TiSi₂ [Cmcm], Ag impurity, chemical-potential range limited by precipitation of the pure elements or by vacancies forming spontaneously, without other compounds as competing phases; RPBE on r²SCAN geometries (remark: the same calculation in r2SCAN missed its lab check; this route is in doubt); activation energy for Ti-vacancy-mediated diffusion at equilibrium under Ti-rich conditions, referenced to the most stable site 10.14 eV; equilibrium Ea for Ti-vacancy-assisted diffusion from the ground-state site, Si-rich 6.69 eV
TiSi [Pnma], dissolved Pt, rich limits set by the pure elements or spontaneous vacancies, ignoring other compounds; RPBE on r²SCAN geometries (remark: the same calculation in r2SCAN missed its lab check); activation energy for Ti-vacancy-mediated diffusion at equilibrium under Ti-rich conditions, referenced to the most stable site 8.58 eV; equilibrium Ea for Ti-vacancy-assisted diffusion from the ground-state site, Si-rich 4.19 eV
TiB₂ [P6/mmm], La impurity, chemical-potential range limited by precipitation of the pure elements or by vacancies forming spontaneously, without other compounds as competing phases; PBEsol on r²SCAN geometries (remark: the same calculation in r2SCAN missed its lab check; may not be converged with the cell's size; this route is in doubt); activation energy for Ti-vacancy-mediated diffusion at equilibrium under Ti-rich conditions, referenced to the most stable site 11.19 eV; equilibrium Ea for Ti-vacancy-assisted diffusion from the ground-state site, B-rich 7.80 eV
TiN [Fm-3m], Ca impurity, chemical-potential range limited by precipitation of the pure elements or by vacancies forming spontaneously, without other compounds as competing phases; optB86b-vdW on r²SCAN geometries (remark: the same calculation in r2SCAN missed its lab check); activation energy for Ti-vacancy-mediated diffusion at equilibrium under Ti-rich conditions, referenced to the most stable site 6.23 eV; equilibrium Ea for Ti-vacancy-assisted diffusion from the ground-state site, N-rich 3.71 eV
TiRu [Pm-3m], La impurity, chemical-potential range limited by precipitation of the pure elements or by vacancies forming spontaneously, without other compounds as competing phases; optB86b-vdW on r²SCAN geometries (remark: the same calculation in r2SCAN missed its lab check; this route is in doubt); equilibrium Ea for Ti-vacancy-assisted diffusion from the ground-state site, Ru-rich 4.04 eV; activation energy for Ti-vacancy-mediated diffusion at equilibrium under Ti-rich conditions, referenced to the most stable site 5.57 eV